Calculated properties

InTiTaO₆ in P4₂nm, temperature: 300, bands: hse06, carriers: holes, doping: 19; phonons at Γ and the response to a field (r2SCAN); polar phonon's effective energy 81 meV
tetragonal TlS in I4/mcm; phonons at Γ and the response to a field (r2SCAN+rVV10); polar phonon's effective energy 17 meV